Sc3PdO [I4/mcm] was studied in PBEsol, where its cell volume per atom equals 15.9 Å³/atom.